Computed values

α-cristobalite SiO₂(101) surface with 4.9 single silanol groups per nm², band of the bend of OH bonded to Si (mixed with the Si-O stretch of OH bonded to Si; the lower in wavenumber of 2 such; 3 modes per cell) at the reacting site after the step Hf-O-H* + TiCl4 → Hf-O-TiCl3* + HCl (earlier: HfCl4 binds at O-H and loses Cl as HCl, then H2O replaces the grafted group's Cl with OH, releasing HCl (three times)), 1.6 nm² cell by PBEsol (remark: such values missed their lab check in r2SCAN+rVV10; the product may have lower forms) -> intensity-weighted average harmonic wavenumber 874 cm⁻¹